Simulation summary

51R-carborundum (R3m) by r²SCAN + spin-orbit coupling → magnitude of the valence-band spin splitting 0.00 meV, spin-orbit-induced spin splitting in the conduction band 0.00 meV
tetragonal NiZnGe (I4/mmm) by r2SCAN → resistivity–mean free path product along the worst axis 12.3 ×10⁻¹⁶ Ω m²
tetragonal Sr2Au4Sn3Bi (P-4m2) by r2SCAN → n(Bi 6s) per atom summed over filled states 1.9, occupied Bi 6s band centre relative to E_F -11.09 eV, n(Bi 6p) per atom summed over filled states 3.5, occupied Bi 6p band centre relative to E_F -3.30 eV
ZrPt2Zn (Fm-3m) by r2SCAN → interband part of Im ε(ω) at a photon energy of 0.5 eV 103, interband part of Im ε(ω) at a photon energy of 0.75 eV 76, interband part of Im ε(ω) at a photon energy of 1 eV 26, interband part of Im ε(ω) at a photon energy of 1.25 eV 9.8, interband part of Im ε(ω) at a photon energy of 1.5 eV 5.8, interband part of Im ε(ω) at a photon energy of 2 eV 5.3